| Crystal | Case | Theory | Restoring force on N at 47.65 fs [eV/Å] | Restoring force on N at 61.56 fs [eV/Å] |
|---|---|---|---|---|
| initially bare Mo(110), then modified (added N: 10.7 per nm²) | recoil ejection of N from the surface, kick along the outward normal to the N atom, which has 3 N-Mo bonds to the surface and lies 0.33 Å below the highest atom, 0.84 nm² cell at 0 K, one trajectory after a recoil of 10.2 eV | r²SCAN molecular dynamics | 1.21 | 0.46 |